At the r²SCAN level, the tetragonal La2AsTe (110) surface [P4/mmm] (6.3 Å film) shows a γ_surf of 0.5 J m-2.
At the GGA-PBEsol level, the (100) surface of IrAsTe [Pmn21] (13.8 Å film) shows a γ_surf of 1.5 J m-2.
At the PET-OMAD-S (machine-learned potential) level, the rhombohedral V3Ru2Ga2 (10-11) surface [R-3m] (10.7 Å film) shows a γ_surf of 2.7 J m-2.
At the BEEF-vdW level, the tetragonal MoIr5Al4 (101) surface [P4/mmm] (11.4 Å film) (remark: doubtful: it includes the strain energy of another functional's geometry) shows a γ_surf of 2.8 J m-2.
According to GGA-PBEsol, the tetragonal Y3PdCu2 (110) surface [P4/mmm] (9.7 Å film) has a γ_surf of 1.2 J m-2.
According to HSE, the tetragonal BaRuP (100) surface [P4/nmm] (4.0 Å film) (remark: doubtful: it includes the strain energy of another functional's geometry) has a γ_surf of 1.1 J m-2.
At the SG4 level, the orthorhombic CsKC2 (010) surface [Pnma] (14.6 Å film) (remark: doubtful: it includes the strain energy of another functional's geometry) shows a γ_surf of 0.2 J m-2.
According to SevenNet-0 (machine-learned potential), the (001) surface of SrIr4Ga2Ge4 [I-42m] (8.9 Å film) has a γ_surf of 0.8 J m-2.
According to PET-OMAD-S (machine-learned potential), the orthorhombic MgScGa (001) surface [Pnma] (4.1 Å film) has a γ_surf of 1.2 J m-2.
According to r²SCAN, the hexagonal HfNi6Si6 (10-11) surface [P6/mmm] (11.1 Å film) has a γ_surf of 1.8 J m-2.
According to WC, the orthorhombic Mg3RhGa2 (010) surface [Immm] (8.8 Å film) (remark: doubtful: it includes the strain energy of another functional's geometry) has a γ_surf of 1.1 J m-2.
According to MS1, the hexagonal Nb2ZnAl3 (10-10) surface [P6_3/mmc] (13.3 Å film) (remark: doubtful: it includes the strain energy of another functional's geometry) has a γ_surf of 1.9 J m-2.
At the PET-OMat-S (machine-learned potential) level, the orthorhombic MnPt5Ni6 (010) surface [Cmmm] (11.2 Å film) shows a γ_surf of 2.0 J m-2.
At the r2SCAN+rVV10 level, the tetragonal Zr4RuRh (110) surface [P4/mmm] (4.6 Å film) shows a γ_surf of 2.0 J m-2.
At the r²SCAN level, the monoclinic InAl3Sb4 (010) surface [Cm] (11.1 Å film) shows a γ_surf of 0.6 J m-2.
At the SevenNet-l3i5 (machine-learned potential) level, the tetragonal FePd8 (100) surface [I4/mmm] (8.2 Å film) shows a γ_surf of 1.4 J m-2.